Computed values

GGA-PBEsol predicts that Ta3BiN4O4 in Cm has a formation energy of -1.4 eV per atom.

r2SCAN meta-GGA predicts that GaAl2In5S8 in C2 has an average distance from the S site to the atoms in its nearest-neighbour shell of 2.479 Å.

DFT-LDA gives PtCo2RuSi8 in R3m (-3% biaxial strain in the (0001) plane) a near-Fermi-level density of states (DOS, window half-width ≈ 0.4 eV) of 0.316 states/eV per atom.

GGA-PBEsol predicts that V in Im-3m has a unit-cell edge length a of 2.959 Å, a crystallographic density Dx of 6.532 g/cm^3 and a nearest-neighbor distance averaged over all atoms of 2.562 Å. When V (Im-3m) is measured, a = 3.039 Å (bcc) and the density is 6.1 g/cm³ (293 K).